Formula & Symmetry & System & Theory & Remark & Result & lab value \\
\hline
Fe$_5$Co$_2$Li$_5$O$_{12}$ & C2 & - & PBE+U & - & magnetic moment per atom 1.29 μ_B/atom & - \\
Co$_2$Ti & Fd$\bar{3}$m & in the unit cell of ZrCo$_2$ & PET-OMat-S (machine-learned potential) & without LO-TO splitting & highest phonon wavenumber at q = 0 (without LO–TO splitting) 293 cm-1 & - \\
parkerite-type Bi$_2$Pd$_3$Se$_2$ & - & +3% equibiaxial strain in (010) & MACE-MPA-0 (machine-learned potential) & - & strain energy per atom 9.067 meV per atom; average in-plane stress (tensile positive) 1.923 GPa & - \\
gamma-TiAl & P4/mmm & - & GGA-PBE & - & bulk modulus K 114 GPa & TiAl (γ, P4/mmm): bulk modulus 110 GPa (298 K) \\
AlIn$_2$PAs$_2$ & Imm2 & +4.5% [010]/[001] shear strain & rev-vdW-DF2 & doubtful: the gap is so narrow that the bands may be inverted & CBM effective mass 0.03 mₑ & - \\
AlB$_3$N$_3$P & Cm & - & MACE-MPA-0+D3(BJ) (machine-learned potential) & - & E$_{form}$ -0.64 eV/atom & - \\
Nb$_3$WS$_7$Se & P3m1 & +1% equibiaxial strain in (0001) & GFN1-xTB (tight binding) & - & V/N 16.9 A^3/atom & - \\
Zr$_2$LaNaO$_6$ & Pmma & ordered Pmma structure with 33% unlike-atom pairs & r²SCAN & - & E$_{form}$ -3.54 eV/atom & - \\